Calculated properties

When an added chlorine atom in amorphous Al₆₀Ti₄₀ (mean across supercells) is calculated with r2SCAN (remark: not checked against measurements; the chain of hops may not join up in DFT; a learned potential made the glass), the ΔE_ZPE for the activation energy of permeation from Cl₂(g) is 0.02 eV.